Q: What does r2SCAN, averaged at 300 K give for AgCrGeS4 (space group #10)?
A: The mean hole mass is 0.46 mₑ.

Q: What does r2SCAN give for LaCuPb (space group P63mc)?
A: The net magnetic moment is 0.0 μB/atom.

Q: What does r2SCAN+rVV10 give for Ga3P3S10Se2 (space group #1)?
A: The hole mass in the heaviest direction is 2.99 mₑ, the holes' distance to the next band at their edge is 0.29 eV, the electrons' least distance to the next band, among the states near their edge is 0.59 eV, the holes' least distance to the next band, among the states near their edge is 0.09 eV, the distance from the electrons' edge to the other spin's is 0.00 eV and the distance from the holes' edge to the other spin's is 0.00 eV.

Q: What does HSE06 give for BiI4KO12 (space group #30)?
A: The calculated band gap is 4.0 eV.